Computed values

Calculations on LaYGeI2 (R3m) with hybrid DFT (HSE06) yield a calculated smallest valence-to-conduction band gap at the same k-point of 0.887 eV.

With PBEsol+D3(BJ), we obtain for a (110) slab of ordered GaSe$_{0.5}$S$_{0.5}$ (Pmn2$_{1}$, orthorhombic) (10.4 Å film) a calculated smallest valence-to-conduction band gap at the same k-point of 1.420 eV.

With DFT (r2SCAN), we obtain for a (11$\bar{2}$0) slab of ordered InP$_{0.5}$As$_{0.5}$ (R3m, rhombohedral) (10.6 Å film) a calculated smallest valence-to-conduction band gap at the same k-point of 1.192 eV.

Calculations on a 2D sheet of ordered W$_{0.5}$Mo$_{0.5}$Te$_{2}$ (Pmma, orthorhombic) (1 layer) with WC yield a calculated smallest valence-to-conduction band gap at the same k-point of 1.107 eV.

Calculations on the (001) surface of GeSiO4 (C2) (19.0 Å film) with HSE06@PBE yield a calculated smallest valence-to-conduction band gap at the same k-point of 5.070 eV.

Calculations on a 2D sheet of ordered SnS$_{1.5}$Se$_{0.5}$ (Cm, monoclinic) (4 layers) with HSE06@PBE yield a calculated smallest valence-to-conduction band gap at the same k-point of 1.551 eV.

Calculations on a (11$\bar{2}$0) slab of TlBiSeTe (R3m, rhombohedral) (6.6 Å film) with optB88-vdW yield a calculated smallest valence-to-conduction band gap at the same k-point of 0.400 eV.

With DFT (LDA), we obtain for a (11$\bar{2}$0) slab of Cu$_{2}$InScO$_{4}$ (P$\bar{3}$m1, trigonal) (4.9 Å film) a calculated smallest valence-to-conduction band gap at the same k-point of 0.662 eV.